{"formula": "CuBiS2", "sg": "No. 166", "xc": "r2SCAN", "static dielectric constant κ": 33.6}
{"formula": "SnGe6C", "sg": "No. 6", "xc": "PBEsol", "formation enthalpy [eV per atom]": 0.32}